Calculated properties

According to a mean-field microkinetic model on r²SCAN+rVV10//rev-vdW-DF2 (worse than guessing on published processes), thermal ALD of CuAl2 on Al/Cu-terminated θ-CuAl2(101) from Cu(dmap)2, then AlI3, then H2 (doses: 10 Pa for 2 s then 100 Pa for 10 s then 100 Pa for 10 s, with 5 s purges, dmap: 1-dimethylamino-2-propoxide) (remark: this model missed its lab check; the precursor already loosens a ligand as it lands; the model has no sink for the precursor's carbon, so any that stays limits growth; saturation is unsure, as dense layers rebuild the surface; no growth of CuAl2, with solid C favoured; that may be false, as this functional puts deposition too far uphill) has a net Al growth per cycle (100 °C) of 0.00 atoms/nm² and a net Cu growth per cycle (100 °C) of 0.069 atoms/nm². According to a mean-field microkinetic model on RPBE//rev-vdW-DF2 (worse than guessing on published processes), thermal ALD of RuAl on Al/Ru-terminated RuAl(110) from Ru(tmm)(CO)3, then AlH(CH3)2 (doses: 10 Pa for 2 s then 100 Pa for 10 s, with 5 s purges, tmm: trimethylenemethane) (remark: this model missed its lab check; the model has no sink for the precursor's carbon, so any that stays limits growth; the cycles deposit an excess of the co-reactant's metal, with solid C favoured; the co-reactant alone keeps depositing its own metal) has a net Al growth per cycle (200 °C) of 10 atoms/nm² and a net Ru growth per cycle (200 °C) of 0.00 atoms/nm². At the level of a mean-field microkinetic model on rev-vdW-DF2 (worse than guessing on published processes), thermal ALD of Ni2Al3 on Al-terminated Ni2Al3(10-11) from Ni(iPr-dad)2, then AlCl3, then H2 (doses: 10 Pa for 2 s then 100 Pa for 10 s then 100 Pa for 10 s, with 5 s purges, iPr-dad: 1,4-diisopropyl-1,4-diazabutadiene) (remark: this model missed its lab check; the precursor already loosens a ligand as it lands; the model has no sink for the precursor's carbon, so any that stays limits growth; no growth of Ni2Al3, with solid C favoured; that may be false, as this functional puts deposition too far uphill; not yet steady) shows a net Al growth per cycle (400 °C) of -0.032 atoms/nm² and a net Ni growth per cycle (400 °C) of -0.020 atoms/nm². According to a mean-field microkinetic model on optB88-vdW//rev-vdW-DF2 (worse than guessing on published processes), thermal atomic layer deposition of Al3Ti from Ti(CH3)Cl3 followed by Al(C2H5)3 on the Al-terminated Al3Ti(110) surface (doses: 10 Pa for 2 s then 100 Pa for 10 s, with 5 s purges) (remark: this model missed its lab check; growth from the precursor alone may be false; the model has no sink for the precursor's carbon, so any that stays limits growth; saturation is unsure, as dense layers rebuild the surface; no growth of Al3Ti, with solid TiC favoured; that may be false, as this functional puts deposition too far uphill; not yet steady) has a net Al growth per cycle (200 °C) of -0.052 atoms/nm² and a net Ti growth per cycle (200 °C) of 0.047 atoms/nm². At the level of a mean-field microkinetic model on rev-vdW-DF2 (worse than guessing on published processes), thermal ALD of CuAl on Al/Cu-terminated η2-CuAl(001) (axes b < c < a) from [Cu(iPr-amd)]2, then Al(CH3)2Cl, then H2 (doses: 10 Pa for 2 s then 100 Pa for 10 s then 100 Pa for 10 s, with 5 s purges, iPr-amd: N,N'-diisopropylacetamidinate) (remark: this model missed its lab check; growth from the precursor alone may be false; the precursor already loosens a ligand as it lands; the model has no sink for the precursor's carbon, so any that stays limits growth; saturation is unsure, as dense layers rebuild the surface; self-limited growth, off the film's composition, with solid C favoured) shows a net Al growth per cycle (400 °C) of 0.73 atoms/nm² and a net Cu growth per cycle (400 °C) of 1.6 atoms/nm². At the level of a mean-field microkinetic model on rev-vdW-DF2 (worse than guessing on published processes), thermal ALD of CoAl on Al/Co-terminated CoAl(110) from Co(iPr-dad)2, then Al(C2H5)3 (doses: 10 Pa for 2 s then 100 Pa for 10 s, with 5 s purges, iPr-dad: 1,4-diisopropyl-1,4-diazabutadiene) (remark: this model missed its lab check; the model has no sink for the precursor's carbon, so any that stays limits growth; the cycles deposit an excess of the co-reactant's metal, with solid C favoured; the co-reactant alone keeps depositing its own metal; not yet steady) shows a net Al growth per cycle (300 °C) of 1.2 atoms/nm². At the level of a mean-field microkinetic model on optB88-vdW//rev-vdW-DF2 (worse than guessing on published processes), thermal ALD of NiAl on Al/Ni-terminated NiAl(110) from Ni(dmap)2, then Al(CH3CH(CH2)CH3)3 (doses: 10 Pa for 2 s then 100 Pa for 10 s, with 5 s purges, dmap: 1-dimethylamino-2-propoxide) (remark: this model missed its lab check; growth from the precursor alone may be false; the model has no sink for the precursor's carbon, so any that stays limits growth; the cycles deposit an excess of the co-reactant's metal, with solid Al2O3 favoured; the co-reactant alone keeps depositing its own metal) shows a net Al growth per cycle (400 °C) of 26 atoms/nm² and a net Ni growth per cycle (400 °C) of 0.022 atoms/nm². According to a mean-field microkinetic model on r²SCAN+rVV10//rev-vdW-DF2 (worse than guessing on published processes), thermal ALD of ZrAl3 on Al-terminated D023-ZrAl3(110) from ZrBr4, then Al(CH3CH(CH2)CH3)3 (doses: 10 Pa for 2 s then 100 Pa for 10 s, with 5 s purges) (remark: this model missed its lab check; the cycles deposit an excess of the co-reactant's metal, off the film's composition; the amount may depend on the film's assumed reach; the co-reactant alone keeps depositing its own metal) has a net Al growth per cycle (400 °C) of 7.2e+06 atoms/nm² and a net Zr growth per cycle (400 °C) of 6.5 atoms/nm².